Calculated properties

Compound  Space group  Method  Result
MgZnSi2P4  I-4  r2SCAN + spin-orbit coupling  intrinsic Seebeck coefficient along the a axis at 900 K -403 μV/K; Sc (undoped, 900 K) -179 μV/K
IrSb₂  P2₁/c  HSE06 + spin-orbit coupling  intrinsic S(600 K) along the σ_max axis 520 μV/K; intrinsic S(900 K) along the σ_max axis 327 μV/K; Seebeck coeff. (intrinsic, 2nd most conductive direction, 600 K) -371 μV/K; Seebeck coeff. (intrinsic, 2nd most conductive direction, 900 K) -245 μV/K; Seebeck coefficient S of the undoped material at 600 K along the principal axis of lowest conductivity 495 μV/K; Seebeck coefficient S of the undoped material at 900 K along the principal axis of lowest conductivity 338 μV/K